r2SCAN predicts that ErS (space group Fm-3m) has an imaginary part of the interband dielectric function at 3 eV of 1.3 and an imaginary part of the interband dielectric function at 5 eV of 2.6.

r2SCAN predicts that CaCeN2 (space group R-3m) has an atomic volume of 15.7 Å³/atom.

HSE06 gives monoclinic Mn₂CeI₈ (space group C2/m) a maximum absolute site-projected moment within Mn spheres of 4.50 Bohr magnetons and a maximum absolute site-projected moment within Ce spheres of 0.10 Bohr magnetons.

r2SCAN predicts that delafossite ScAgO₂ has an effective mass of electrons in the (001) plane of 1.3 m_e and an effective electron mass in the c direction of 0.31 m_e.

r²SCAN + SOC predicts that rhombohedral potassium diiodoaurate (space group R3̄m) has an electronic band gap at the r2SCAN+SOC level of 2.98 eV.

r2SCAN predicts that tetragonal RaBr₂F₈ (space group I4̄) has an E_form of -1.85 eV per atom.

r2SCAN predicts that rhombohedral Sc₂SbSe (space group R3̄m) has a per-atom electron population of the occupied Sc(3d) states of 1.9, a barycentre of the filled part of the Sc 3d band referenced to the Fermi energy of -2.96 eV, a per-atom electron population of the occupied Sb(5s) states of 1.6, a barycentre of the filled part of the Sb 5s band referenced to the Fermi energy of -10.01 eV, a per-atom electron population of the occupied Sb(5p) states of 4.0 and a barycentre of the filled part of the Sb 5p band referenced to the Fermi energy of -3.05 eV.

HSE06 gives RbNaCeBr6 (space group P-31c) a calculated band gap of 2.69 eV.